Computed values

When rhombohedral Ir₂Cu₅ in R-3m, No. 166 is calculated with GGA-PBEsol, the calculated density is 13.38 g cm⁻³, the nearest-neighbor distance averaged over all atoms is 2.542 angstrom, the a-axis length is 2.636 angstrom, the lattice parameter c is 43.43 angstrom and the ⟨d⟩ from the Ir site to its 12 NNs is 2.648 angstrom.
When tetragonal Ba₂Au₅BiSb₂ in P-4m2, No. 115 is calculated with r²SCAN, the calculated density is 10.15 g cm⁻³, the nearest-neighbor distance averaged over all atoms is 2.935 angstrom, the a-axis length is 4.904 angstrom, the lattice parameter c is 11.64 angstrom and the ⟨d⟩ from the Bi site to its 4 NNs is 3.054 angstrom.
We ran HSE on rhombohedral RbK₄CuBi₂ in R-3m, No. 166 and found that its calculated density is 3.851 g cm⁻³, its nearest-neighbor distance averaged over all atoms is 3.255 angstrom, its a-axis length is 6.094 angstrom, its lattice parameter c is 29.10 angstrom and its average distance from the Bi site to the atoms in its nearest-neighbour shell is 2.577 angstrom.
When hexagonal ZrNi₆Ge₆ in P6/mmm, No. 191 is calculated with GGA-PBEsol, the calculated density is 8.561 g cm⁻³, the nearest-neighbor distance averaged over all atoms is 2.444 angstrom, the a-axis length is 5.045 angstrom, the lattice parameter c is 7.738 angstrom and the ⟨d⟩ from the Zr site to its 20 NNs is 3.043 angstrom.
When HfNbSnS6 in Cm is calculated with rev-vdW-DF2, the calculated density is 4.980 g cm⁻³, the nearest-neighbor distance averaged over all atoms is 2.506 angstrom, the a-axis length is 13.18 angstrom, the unit cell dimension b is 3.542 angstrom, the lattice parameter c is 8.566 angstrom and the angle β between the conventional lattice vectors a and c is 103.7 °.
We ran r2SCAN+D3(BJ) on trigonal NbW₃SSe₇ in P3m1, No. 156 and found that its calculated density is 8.290 g cm⁻³, its nearest-neighbor distance averaged over all atoms is 2.526 angstrom, its a-axis length is 3.319 angstrom, its lattice parameter c is 25.81 angstrom and its ⟨d⟩ from the Nb site to its 6 NNs is 2.568 angstrom.
When hexagonal SrRh₆Sn₃P in P-6m2, No. 187 is calculated with r²SCAN, the calculated density is 9.466 g cm⁻³, the nearest-neighbor distance averaged over all atoms is 2.563 angstrom, the a-axis length is 7.473 angstrom, the lattice parameter c is 3.962 angstrom and the ⟨d⟩ from the P site to its 9 NNs is 2.474 angstrom.
We ran GGA-PBEsol on monoclinic TaWO₅ in C2/c, No. 15 and found that its calculated density is 6.608 g cm⁻³, its nearest-neighbor distance averaged over all atoms is 1.863 angstrom, its a-axis length is 7.633 angstrom, its unit cell dimension b is 8.671 angstrom, its lattice parameter c is 7.463 angstrom and its angle β between the conventional lattice vectors a and c is 115.2 °.
We ran GGA-PBEsol on tetragonal CaMg₂BN₃ in I4/mmm, No. 139 and found that its calculated density is 2.789 g cm⁻³, its nearest-neighbor distance averaged over all atoms is 1.819 angstrom, its a-axis length is 4.571 angstrom, its lattice parameter c is 16.12 angstrom and its average distance from the Ca site to the atoms in its nearest-neighbour shell is 2.212 angstrom.
We ran r²SCAN on monoclinic Mg₂Cu₄SiGeS₆Se₂ in Cm, No. 8 (at 20 GPa) and found that its calculated density is 4.906 g cm⁻³, its nearest-neighbor distance averaged over all atoms is 2.153 angstrom, its smallest first-neighbour distance of magnesium is 2.305 angstrom, its first-shell Mg bond distance (max.) is 2.468 angstrom and its volumetric strain is -18.89 %.
When monoclinic AsTe₂ in C2/m, No. 12 is calculated with HSE06+D3, the calculated density is 5.958 g cm⁻³, the nearest-neighbor distance averaged over all atoms is 2.654 angstrom, the a-axis length is 17.19 angstrom, the unit cell dimension b is 4.104 angstrom, the lattice parameter c is 13.08 angstrom and the angle β between the conventional lattice vectors a and c is 127.1 °.
We ran rev-vdW-DF2 on tetragonal Li₂MoTe₄ in I-42m, No. 121 and found that its calculated density is 4.590 g cm⁻³, its nearest-neighbor distance averaged over all atoms is 2.617 angstrom, its a-axis length is 6.424 angstrom, its lattice parameter c is 10.88 angstrom and its ⟨d⟩ from the Li site to its 6 NNs is 2.910 angstrom.
We ran r²SCAN on tetragonal LuPd₅Al₄ in P4/mmm, No. 123 and found that its calculated density is 8.885 g cm⁻³, its nearest-neighbor distance averaged over all atoms is 2.664 angstrom, its a-axis length is 3.097 angstrom, its lattice parameter c is 15.88 angstrom and its ⟨d⟩ from the Lu site to its 14 NNs is 3.081 angstrom.
We ran r²SCAN on orthorhombic AlB₄Sb₅ in Imm2, No. 44 and found that its calculated density is 5.581 g cm⁻³, its nearest-neighbor distance averaged over all atoms is 2.322 angstrom, its a-axis length is 3.825 angstrom, its unit cell dimension b is 19.35 angstrom, its lattice parameter c is 5.459 angstrom and its average distance from the Sb site to the atoms in its nearest-neighbour shell is 2.310 angstrom.
When hexagonal ReIr₃ in P6₃/mmc, No. 194 is calculated with GGA-PBEsol, the calculated density is 22.45 g cm⁻³, the nearest-neighbor distance averaged over all atoms is 2.687 angstrom, the a-axis length is 5.471 angstrom, the lattice parameter c is 4.353 angstrom and the ⟨d⟩ from the Re site to its 12 NNs is 2.711 angstrom.
We ran r²SCAN on CdGePSb in Pc (P1 order with 50% unlike pairs) and found that its calculated density is 5.214 g cm⁻³, its nearest-neighbor distance averaged over all atoms is 2.485 angstrom, its a-axis length is 7.238 angstrom, its unit cell dimension b is 8.603 angstrom, its lattice parameter c is 7.207 angstrom and its angle β between the conventional lattice vectors a and c is 106.5 °.
When orthorhombic MnFe₈Pt₃ in Pmmm, No. 47 is calculated with GGA-PBEsol (remark: not the ground state), the calculated density is 12.13 g cm⁻³, the nearest-neighbor distance averaged over all atoms is 2.569 angstrom, the a-axis length is 3.625 angstrom, the unit cell dimension b is 3.731 angstrom, the lattice parameter c is 11.00 angstrom and the ⟨d⟩ from the Pt site to its 14 NNs is 2.745 angstrom.
We ran GGA-PBEsol on tetragonal W₃MoCu₂Ru₁₀ in P4/mmm, No. 123 and found that its calculated density is 13.53 g cm⁻³, its nearest-neighbor distance averaged over all atoms is 2.655 angstrom, its a-axis length is 5.446 angstrom, its lattice parameter c is 7.388 angstrom and its ⟨d⟩ from the Ru site to its 12 NNs is 2.690 angstrom.
We ran r²SCAN on rhombohedral Y₂TeS in R3m, No. 160 and found that its calculated density is 5.603 g cm⁻³, its nearest-neighbor distance averaged over all atoms is 2.835 angstrom, its a-axis length is 4.030 angstrom, its lattice parameter c is 21.33 angstrom and its shortest Y nearest-neighbor distance is 2.721 angstrom.
We ran rVV10 on trigonal ReSnS₂Se₂ in P-3m1, No. 164 and found that its calculated density is 6.489 g cm⁻³, its nearest-neighbor distance averaged over all atoms is 2.593 angstrom, its a-axis length is 3.669 angstrom, its lattice parameter c is 11.57 angstrom and its ⟨d⟩ from the Re site to its 6 NNs is 2.578 angstrom.
We ran r²SCAN on trigonal GePb₁₁ in P31m, No. 157 and found that its calculated density is 8.123 g cm⁻³, its nearest-neighbor distance averaged over all atoms is 2.895 angstrom, its a-axis length is 8.349 angstrom, its lattice parameter c is 7.963 angstrom and its ⟨d⟩ from the Pb site to its 4 NNs is 2.985 angstrom.
We ran r2SCAN+D3(BJ) on C6H5ClN2 in P-1 (at 6 GPa) and found that its calculated density is 1.893 g cm⁻³, its nearest-neighbor distance averaged over all atoms is 1.168 angstrom, its smallest first-neighbour distance of nitrogen is 1.051 angstrom, its first-shell N bond distance (max.) is 1.152 angstrom and its volumetric strain is -22.09 %.
We ran r²SCAN on trigonal CoAu₅Al₂Bi₂ in P3m1, No. 156 and found that its calculated density is 11.96 g cm⁻³, its nearest-neighbor distance averaged over all atoms is 2.629 angstrom, its a-axis length is 4.272 angstrom, its lattice parameter c is 13.31 angstrom and its ⟨d⟩ from the Al site to its 11 NNs is 3.144 angstrom.
When rhombohedral Be₃ZnSTe₃ in R3m, No. 160 is calculated with GGA-PBEsol, the calculated density is 4.957 g cm⁻³, the nearest-neighbor distance averaged over all atoms is 2.294 angstrom, the a-axis length is 7.822 angstrom, the lattice parameter c is 9.621 angstrom and the ⟨d⟩ from the Be site to its 4 NNs is 2.370 angstrom.